DFT results

[HSE06-D3(BJ)//r²SCAN+rVV10] OH-terminated α-cristobalite SiO2(101) with 4.9 OH nm⁻² as single silanols, reaction O-SiMe(NMe2)2* + H2O → O-SiMe(NMe2)(OH)* + HNMe2 (co-reactant's ligand exchange; following O-H* + SiMe(NMe2)3 → O-SiMe(NMe2)2* + HNMe2; the grafted Si is bonded to one O of the surface), calculated in a cell of 1.63 square nanometers (remark: not checked against measurements; includes a rearrangement after desorption; the by-product is still bonded): desorption energy E_des of the gaseous product = -0.38 eV
[ωB97M-V//r²SCAN+rVV10] surface-chlorinated monoclinic HfO2(-111) (Cl coverage: 9.2 atoms/nm²), reaction Hf(CNCH3)2* + 4 Cl* → Hf vacancy + HfCl4(CNCH3)2(g) at a top Hf atom (originally bonded to 4 O and 3 Cl), simulation cell with a 1.31 nm² cross-section parallel to the surface (remark: not checked against measurements; a state may be metastable; includes the strain of a crowded layer; may include a rearrangement of the surface): energy required for desorption of the etch product = 2.41 eV